HSE03 gives ordered Al₀.₅Ga₀.₅N (R3̄m) a calculated smallest direct gap of 3.733 eV.
LDA predicts that Se₃S (Im3̄m) has a bulk modulus of 90 GPa.
r2SCAN gives the (1 0 0) facet of Li₂Sn₅ (P4/mbm) (5.1 Å film) a work function of 3.92 eV.
MACE-MPA-0 (machine-learned potential) gives HfTi₂Nb₃CN₅ (Cm) a volume of 10.7 Å³/atom.
PBE gives a nanosheet of ordered InI₀.₂₅Cl₀.₇₅ a calculated band gap of 2.03 eV.
PBEsol gives a thin (100)-oriented layer of TiNbO₄ (about 13 Å thick ({110} on the underlying tetragonal axes), with Se for the outermost O) a mean distance to the nearest neighbour of 1.993 Å, a height between the outermost atoms of 14.49 Å and a distance from a replaced site to the nearest atom of the rest of the film of 2.488 Å.
PBEsol gives the (101̄0) facet of Mn₃Ir (P6₃/mmc) (8.8 Å film) (remark: doubtful) a work function of 4.95 eV.
HSE06@PBE gives the (0 0 1) facet of PtSiS (P2₁3) (11.7 Å film) an electron affinity of 4.88 eV.
PBE0@PBE predicts that the (112̄0) facet of Mg₃SSeTe (P3m1) (8.6 Å film) has a calculated smallest direct gap of 3.771 eV.
PBE+D3(BJ) gives a sheet of CrMn2O6 (Cmce) (1 layer) a largest spin moment on one atom of 2.808 μB.
PET-OMat-S+D3(BJ) (machine-learned potential) predicts that W3MoSe4Te2S2 (Pm) has a shear modulus (Hill average) of 35.84 GPa, a Young's modulus (Hill average) of 89.09 GPa, a highest zone-centre vibration of the computed cell of 392.0 cm⁻¹, an energy of mixing from W3MoSe4Te4 and W3MoSe4S4 in the Pm structure of 11.48 meV/atom and a Poisson's ratio (Hill average) of 0.243.
PBEsol gives the (0 0 1) facet of B1 NaH (7.2 Å film) an electron affinity of 0.94 eV.
PBEsol predicts that the (112̄0) facet of HfMoN₂ (P6̄m2) (6.0 Å film) has a surface energy of 1.89 J/m2.
rev-vdW-DF2 gives CoCrS₂Br₂ (Pmm2) a lattice constant a of 3.448 Å, a lattice constant b of 4.570 Å, a lattice constant c of 7.922 Å, a density of 4.455 g/cm³, a mean distance to the nearest neighbour of 2.347 Å and a mean spacing of the layers of 7.922 Å.
PBEsol predicts that the (0 1 0) facet of orthorhombic LaTaO₄ (22.0 Å film) has a surface energy of 0.76 J/m2.
LDA predicts that the (1 0 0) facet of Fe₂CoNi (Imm2) (3.7 Å film) has a magnetic moment of 2.10 μB/atom.
optB88-vdW gives a neutral Ge-on-Si antisite (site 2 of 2) in SnSi₂Ge₃ (P3m1) (24-atom cell, from the pure elements) (remark: doubtful: it includes the strain energy of another functional's geometry) a formation energy of -0.10 eV.
r2SCAN predicts that the (110) surface of TaNbC2 (P4/mmm) (6.7 Å film) has a density of states within about 0.2 eV of the Fermi level of 0.346 states/eV per atom.
PBE predicts that CoFe (C2/m) has a lattice constant a of 9.017 Å, a lattice constant b of 2.827 Å and a lattice constant c of 8.070 Å.
PBE gives a neutral O vacancy defect (next to 2 Ta) in K₂TaNbO₆ (P4mm) (30-atom cell, from the pure elements) a formation energy of 5.86 eV.
PBEsol predicts that a neutral Hf vacancy defect in a sheet of Hf₂TiS₆ (36-atom cell) (remark: doubtful: the moment doesn't fit the electron count, so bands are partly filled on this k-mesh) has a net spin moment of the cell of 1.5 μB and a largest spin moment on one atom of 0.154 μB.
PBEsol predicts that the (110) surface of B2 TiRu (Pm-3m) (10.9 Å film) (remark: doubtful: it includes the strain energy of another functional's geometry) has a surface energy of 2.86 J/m2.
PBE predicts that the (1 1 0) facet of Nb₂RhGa (Pmmm) (11.6 Å film) (remark: doubtful: it includes the strain energy of another functional's geometry) has a surface energy of 1.66 J/m2.
PET-OMat-S+D3(BJ) (machine-learned potential) gives SnPtS₂Se₂ (Pm) (remark: without LO-TO splitting) a highest zone-center phonon of 310 cm-1.